Formula & Symmetry & System & Method & Remark & Result \\
\hline
TaZr2W4Al & P4/mmm & - & r2SCAN & - & density 13.39 g/cm^3; nearest-neighbor distance averaged over all atoms 2.810 Å; cell parameter a 4.646 Å; cell parameter along the c axis 6.466 Å; mean distance d$_{avg}$ of the 8 nearest atoms from the Zr site 2.831 Å \\
Cs2 I6 In1 K1 & Fm-3m & - & MACE-MPA-0 (machine-learned potential) & - & V/N 50.7 Å^3/atom \\
ilmenite magnesium metastannate & - & 2.5 GPa & rigid-ion Morse (force field) & - & V/N 11.3 Å^3/atom \\
In3AlB2N6 & Cm & on the lattice of Ga3AlB2N6 & r2SCAN & doubtful & harmonic average of the effective mass of holes over crystal directions 0.695 m0 \\
2H-WSe2 & P63/mmc & -3.6% uniaxial strain along [0001], other dimensions held & optB88-vdW & - & E$_{strained}$ − E$_{unstrained}$ 5.011 meV/atom; uniaxial stress (+ tensile, − compressive) -2.276 GPa \\
MgCu2-type SrAl$_2$ & Fd-3m & - & PW91 & - & N(E) within ~0.2 eV of E$_F$ 0.485 states/eV per atom \\
Hf1 Nb2 O9 Pb3 & Cmmm & at the lattice parameters of Pb$_3$HfTi$_2$O$_9$ & PBE & - & N(E) within ~0.4 eV of E$_F$ 0.306 states/eV per atom \\
manganese chromite & F-43m & under biaxial strain of -2% in the (001) plane & PBEsol+U & - & largest atomic spin magnetic moment 4.535 Bohr magnetons \\